{"formula": "ZrTa2Ir2Ga2", "sg": "R-3m, #166", "xc": "r²SCAN", "main component V_zz of the EFG tensor at Zr [×10²¹ V/m²]": -6.82, "η of the EFG at Zr": 0.00, "modulus of the zirconium nuclear quadrupole coupling e²Qq/h [MHz]": 29.0, "highest nuclear quadrupole resonance frequency of zirconium [MHz]": 8.71, "main component V_zz of the EFG tensor at Ta [×10²¹ V/m²]": -8.59, "η of the EFG at Ta": 0.00}
{"formula": "Mg2Pd3Ga2", "sg": "C2/m", "xc": "r²SCAN", "main component V_zz of the EFG tensor at Mg [×10²¹ V/m²]": 1.53, "η of the EFG at Mg": 0.01, "modulus of the magnesium nuclear quadrupole coupling e²Qq/h [MHz]": 7.38, "highest nuclear quadrupole resonance frequency of magnesium [MHz]": 2.21, "main component V_zz of the EFG tensor at Ga [×10²¹ V/m²]": -8.54, "η of the EFG at Ga": 0.02}
{"formula": "C5H9NO6P2S", "sg": "P-1, #2", "xc": "r2SCAN+rVV10", "main component V_zz of the EFG tensor at N [×10²¹ V/m²]": 2.93, "η of the EFG at N": 0.28, "modulus of the nitrogen nuclear quadrupole coupling e²Qq/h [MHz]": 1.45, "highest nuclear quadrupole resonance frequency of nitrogen [MHz]": 1.19, "main component V_zz of the EFG tensor at S [×10²¹ V/m²]": 15.9, "η of the EFG at S": 0.25}
{"formula": "KBiSn2F8", "sg": "P2/m, #10", "xc": "r2SCAN+rVV10", "main component V_zz of the EFG tensor at K [×10²¹ V/m²]": -1.66, "η of the EFG at K": 0.31, "modulus of the potassium nuclear quadrupole coupling e²Qq/h [MHz]": 2.42, "highest nuclear quadrupole resonance frequency of potassium [MHz]": 1.23, "main component V_zz of the EFG tensor at Bi [×10²¹ V/m²]": -33.4, "η of the EFG at Bi": 0.20}
{"formula": "BaRh3Cu2", "sg": "P6/mmm, #191", "xc": "r²SCAN", "main component V_zz of the EFG tensor at Cu [×10²¹ V/m²]": -3.76, "η of the EFG at Cu": 0.00, "modulus of the copper nuclear quadrupole coupling e²Qq/h [MHz]": 20.0, "highest nuclear quadrupole resonance frequency of copper [MHz]": 10.0}
{"formula": "LiAgCaI4", "sg": "Imma, #74", "xc": "r2SCAN+rVV10", "main component V_zz of the EFG tensor at Ca [×10²¹ V/m²]": -0.57, "η of the EFG at Ca": 0.09, "modulus of the calcium nuclear quadrupole coupling e²Qq/h [MHz]": 0.560, "highest nuclear quadrupole resonance frequency of calcium [MHz]": 0.120}
{"formula": "Zr6PtSn", "sg": "Pm-3, #200", "xc": "r²SCAN", "main component V_zz of the EFG tensor at Zr [×10²¹ V/m²]": 11.2, "η of the EFG at Zr": 0.68, "modulus of the zirconium nuclear quadrupole coupling e²Qq/h [MHz]": 47.8, "highest nuclear quadrupole resonance frequency of zirconium [MHz]": 13.4, "main component V_zz of the EFG tensor at Pt [×10²¹ V/m²]": 0.00, "main component V_zz of the EFG tensor at Sn [×10²¹ V/m²]": 0.00}
{"formula": "Sr2GeO4", "sg": "Ama2", "xc": "r²SCAN", "main component V_zz of the EFG tensor at Ge [×10²¹ V/m²]": 1.40, "η of the EFG at Ge": 0.97, "modulus of the germanium nuclear quadrupole coupling e²Qq/h [MHz]": 6.66, "highest nuclear quadrupole resonance frequency of germanium [MHz]": 1.02}
{"formula": "perovskite LaZrO2N", "xc": "r²SCAN", "main component V_zz of the EFG tensor at N [×10²¹ V/m²]": -2.47, "η of the EFG at N": 0.54, "modulus of the nitrogen nuclear quadrupole coupling e²Qq/h [MHz]": 1.22, "highest nuclear quadrupole resonance frequency of nitrogen [MHz]": 1.08}
{"formula": "ScHf5Zr2", "sg": "Fmm2, #42", "xc": "r²SCAN", "main component V_zz of the EFG tensor at Sc [×10²¹ V/m²]": 2.25, "η of the EFG at Sc": 0.02, "modulus of the scandium nuclear quadrupole coupling e²Qq/h [MHz]": 11.9, "highest nuclear quadrupole resonance frequency of scandium [MHz]": 2.56, "main component V_zz of the EFG tensor at Zr [×10²¹ V/m²]": 5.51, "η of the EFG at Zr": 0.02}
{"formula": "Ca3Th2UN6", "sg": "C2/m, #12", "xc": "r²SCAN", "main component V_zz of the EFG tensor at Th [×10²¹ V/m²]": 38.3, "η of the EFG at Th": 0.05, "modulus of the thorium nuclear quadrupole coupling e²Qq/h [MHz]": 2883, "highest nuclear quadrupole resonance frequency of thorium [MHz]": 865}
{"formula": "CsLiTeI6", "sg": "P312, #149", "xc": "r2SCAN+rVV10", "main component V_zz of the EFG tensor at Cs [×10²¹ V/m²]": -4.89, "η of the EFG at Cs": 0.00, "modulus of the cesium nuclear quadrupole coupling e²Qq/h [MHz]": 0.405, "highest nuclear quadrupole resonance frequency of cesium [MHz]": 0.087, "main component V_zz of the EFG tensor at Li [×10²¹ V/m²]": 0.00, "main component V_zz of the EFG tensor at Te [×10²¹ V/m²]": -0.118}